1. a-InGaZnO<sub>4</sub> at a low density of 5.24 g/cm³, O atom (bonded to 1 In, 1 Ga and 1 Zn; 3.54 Å from the defect) at interstitial H (charge +1; as a hydroxyl; nearest metals Zn at 2.5 Å, In at 2.7 Å, Ga at 3.2 Å, Ga at 3.4 Å and Zn at 3.5 Å): DFT (r2SCAN) (remark: such values missed their lab check; a learned potential made the glass) ¹⁷O NMR quadrupolar coupling parameter C_Q 4.07 MHz, asymmetry parameter of the nuclear quadrupole interaction 0.63